DFT results

a single Mo adatom on Co(0001) under 1.5% of biaxial compression was studied in RPBE, where its d(ad–Co), shortest, most stable site equals 2.22 Å, its perpendicular height over the clean surface's highest atom, in the most favorable site equals 1.67 Å, its net atomic charge from Bader analysis at the most stable site equals 0.38 e, its abs(μ_spin) on the adatom (Hirshfeld, lowest site) equals 0.92 Bohr magnetons and its ΔE_hcp-fcc equals -0.254 eV.